Calculated properties

HSEsol run on Cu2AuSbS4 (space group I-42m, no. 121) (remark: doubtful) finished: calculated bandgap = 0.47 eV
HSE06 hybrid DFT run on Cd2HgTe3 (space group P3m1) finished: calculated bandgap = 0.84 eV